Calculated properties

* clean strained Si(001)-(2×1), ε_∥ = +3.0%, neutral In atom on Si's site, periodic surface cell, 2.51 nm²: r2SCAN+rVV10 (remark: a bare dimer is flat rather than buckled in some state; includes a rearrangement of the surface; on this stretched face a flat dimer may be lower; the reference has a trapped carrier, so it depends on that one's depth) mean length of the In atom's bonds to the host (in the second atomic layer) 2.67 Å, mean length of the In atom's bonds to the host (in the third atomic layer (under a dimer row)) 2.80 Å, mean length of the In atom's bonds to the host (in the fourth atomic layer (under a dimer row)) 2.80 Å
* thermal ALD of TiAl on Al-terminated γ-TiAl(110) from Ti(CH3CH(CH3)O)4, then AlH(CH3)2, doses: 10 Pa for 2 s then 100 Pa for 10 s, with 5 s purges: a mean-field microkinetic model on rev-vdW-DF2 (worse than guessing on published processes) (remark: this model missed its lab check; the model has no sink for the precursor's carbon, so any that stays limits growth; saturation is unsure, as dense layers rebuild the surface; the cycles deposit an excess of the co-reactant's metal, with solid Al2O3 favoured; the co-reactant alone keeps depositing its own metal) net Al growth per cycle (300 °C) 3.0 atoms/nm²
* gaseous TiCpH2, name: (cyclopentadienyl)dihydridotitanium: binary-encounter-Bethe (BEB) theory on G0W0 levels//ωB97X-D3(BJ) (remark: not checked against measurements) total electron-impact ionization cross section at 8 eV 0.0110 Å², total electron-impact ionization cross section at 10 eV 0.283 Å², total electron-impact ionization cross section at 12 eV 1.52 Å², total electron-impact ionization cross section at 15 eV 3.55 Å², total electron-impact ionization cross section at 20 eV 7.18 Å², total electron-impact ionization cross section at 30 eV 12.2 Å²
* single Nb adatom on α-cristobalite SiO₂(101) with 4.9 F per nm², no chemical reaction with the support: HSE06+D3(BJ)//r2SCAN+rVV10 (remark: the same calculation in r2SCAN+rVV10 missed its lab check; rests on an intact structure that is metastable against reacting with the surface) binding energy against the free atom (positive if bound) 0.45 eV
* AlI₃* → AlI₂* + I* over Al/Ni-terminated NiAl(110) carrying 2.4 dmap/nm², 1.64 nm² cell, dmap: 1-dimethylamino-2-propoxide: harmonic transition-state theory on rev-vdW-DF2 (remark: this method missed its lab check on clean surfaces' barriers; the layer has a lower arrangement that the search missed; the saddle has no imaginary mode on a rigid slab; any barrier to entering the layer is left out; may be too fast, as any rise to the separated fragments isn't counted) log10 of the reaction probability per collision from the gas (300 °C, if the layer doesn't block it) 0.0
* Ga–O bond cleavage in the gallium silicate cluster model Ga(OH)₂(H₂O)–OSi(OH)₃ by aqueous H₂O₂ with the reagent's O–O bond left intact, pathway with the entering group first bound to the metal, at 1 M etchant with 3 more explicit waters: ωB97M-V/SMD//B3LYP-D4 (remark: this method missed its lab check; the metal has fewer neighbors than in many solids, so may react far more easily than its film; the metal may hold too few waters; ωB97M-V's barriers on metals are below measured ones; forms with a further bridge, which can be much lower, were left out) Gibbs energy barrier at 25 °C (largest rise from the reactants or any minimum reached first) 45.8 kJ/mol, log10 of the Eyring rate per bond in s⁻¹ (25 °C, 1 mol/L of etchant) 4.8
* adsorbate-free Mo(110), band of the antisymmetric Co-C stretch of CH bonded to two C and Co (one mode per cell) at the reacting site after the step CoCp(CO)2 → Co(C5H5)(CO)* + CO*, supercell cross-section 1.1 nm²: PBEsol (remark: such values missed their lab check in r2SCAN+rVV10; the product may have lower forms) harmonic wavenumber 367 cm-1
* the aqueous cleavage of the Al-P bond of AlCl2(H2O)-PH2 (a cluster model of AlP) by HCl, 3 further explicit waters, etchant at 1 mol/L, its parts already together, a path on which the metal first binds the new group: PBE0-D3(BJ)/SMD//B3LYP-D4 (remark: this method missed its lab check; the metal has fewer neighbors than in many solids, so may react far more easily than its film; the metal may hold too few waters; ωB97M-V's barriers on metals are below measured ones) Gibbs energy barrier at 25 °C (largest rise from the reactants or any minimum reached first) 50.6 kJ/mol, log10 of the Eyring rate per bond in s⁻¹ (25 °C, 1 mol/L of preassociated etchant) 3.9